First-principles data

Crystal & Space group & Method & Formation energy [eV atom⁻¹] \\
\hline
CsSc$_{3}$Te$_{4}$ & P$\bar{3}$m1, No. 164 & DFT-r2SCAN & -1.40 \\